formula & system & functional & remark & result \\
\hline
H interstitial in amorphous In-Ga-Zn-O (In:Ga:Zn = 2:1:3) & mean over samples, E$_{F}$ = E$_{CBM}$, vs. ½H$_{2}$ & DD-PBE0 & a learned potential made the glass; the activation energy is too high, to judge by measurements & lowest formation energy plus long-range migration barrier (charge +1) 0.43 eV \\
NH(ads) → H(ads) + N(ads) on Mo(110) at 7.1 nm⁻² NH precoverage & lateral cell area: 1.12 nm² & harmonic transition-state theory on rev-vdW-DF2 & this method missed its lab check on clean surfaces' barriers; the layer rearranges into a higher form than its reference, and a lower one may exist; the layer has a lower arrangement that the search missed; the search may have missed a lower arrangement of the layer & log10 of the forward rate constant in s⁻¹ (200 °C) 2.0; log10 of the forward rate constant in s⁻¹ (300 °C) 4.0; log10 of the forward rate constant in s⁻¹ (400 °C) 5.4 \\
amorphous In-Ga oxide (In:Ga = 3:1) & 18 Ga atoms, defect-free, quenched sample 4 & r²SCAN & not checked against measurements; a learned potential made the glass & standard deviation over atoms of the initial-state Ga 1s shift 0.22 eV; lowest initial-state Ga 1s binding-energy shift (relative to their mean) -0.52 eV; highest initial-state Ga 1s binding-energy shift (relative to their mean) 0.36 eV \\
gas-phase dissociative ionization e⁻ + BH2(iPr) → BH(iPr)⁺ (rearranged) + H + 2 e⁻ & - & r²SCAN-D4//ωB97X-D3(BJ) & not checked against measurements & thermochemical threshold energy at 0 K 10.87 eV \\